Computed values

Cs2Sn2BrCl5 (space group Cm, no. 8) by TASK -> average electron effective mass 0.99 mₑ
CdAsS2Br (space group C2/m, no. 12) by DFT (LDA) -> average electron effective mass 0.30 mₑ
CsRb3Cu2O4 (space group Amm2, no. 38) by DFT-r2SCAN -> average volume per atom 24 Å^3/atom
BaZrSb2O8 (space group P-3m1) by PBEsol0 -> single-crystal elastic constant C33 92.14 GPa, single-crystal elastic constant C44 22.54 GPa, Poisson's ratio νH in the Hill approximation 0.321, polycrystalline P-wave velocity 4.570 km/s, vt (polycrystal) 2.349 km/s, elastic Debye temperature θD 301.7 K
CsMgAgSe2 (space group Cmme, no. 67) by mBJ (remark: doubtful) -> hole effective mass mh* harmonically averaged over directions 0.987 mₑ
MgB2GeN4 (space group I-42m, no. 121) by DFT-PBEsol -> polycrystalline shear modulus in the Voigt-Reuss-Hill approximation 144.1 GPa, polycrystalline Young's modulus (Hill) 361.4 GPa, single-crystal elastic constant C11 354.0 GPa, single-crystal elastic constant C12 185.1 GPa, single-crystal elastic constant C13 168.9 GPa
Ca2SSe (space group P4/mmm), -0.75% biaxial strain in the (001) plane by DFT-r2SCAN -> strain component in the direction normal to (001) 0.258 %
AgHg2BSe4 (space group Pmn21, no. 31) by BEEF-vdW -> ΔEf -0.1 eV atom⁻¹